{"compound": "ordered Hf0.5Zr0.5Se2", "space_group": "No. 119", "system": "neutral Hf vacancy (V_Hf), 30 atoms per supercell, pure elements as reference", "method": "PBEsol", "defect formation energy [eV]": 6.0}